Within r²SCAN, the Sn_Ta defect (site 3 of 4) in rhombohedral Ta4Nb2VC7 (#160) (Sn doping level: 25%) is found to have a density of states N(E) averaged over approximately E_F ± 0.4 eV of 0.293 states/eV per atom.
Within r2SCAN+rVV10, a neutral H interstitial in Na2NiPbO4 (P2/m) (32-atom cell, from the pure elements) (remark: doubtful: it includes the strain energy of another functional's geometry) is found to have a defect formation energy of 0.4 eV.
Within r²SCAN, the V_Ba[0] defect in orthorhombic BaPd4B (#62) (periodic cell with 24 atoms) is found to have an average outward displacement of the defect's nearest neighbors of -0.037 Å and a maximum change in position of a host atom of 0.261 Å.
Fe5Sn (C2/m) was studied in GGA-PBEsol, where its compression modulus equals 173 GPa.
The V_Cl[0] defect in rhombohedral NaICl2 (#166) (28-atom supercell, elemental reference states) was studied in SCAN+rVV10 (remark: doubtful: it includes the strain energy of another functional's geometry), where its defect formation energy equals 1.9 eV.
Within GGA-PBEsol, the (10-10) surface plane of hexagonal Hf3PtCu2Zn3 (#189) (5.9 Å thick film) is found to have an E_surf of 2.3 J m⁻².
The As_Se defect (3-fold site) in gamma-Sr2GeSe4 (substituted fraction x = 1/16) was studied in GGA-PBEsol, where its total spin moment m_s of the cell equals 1 Bohr magnetons and its largest atomic spin magnetic moment equals 0.348 Bohr magnetons.
monoclinic Mn9Fe3Co2Ge2 (#6) was studied in MACE-MPA-0 (machine-learned potential), where its enthalpy of formation equals 0.0 eV per atom.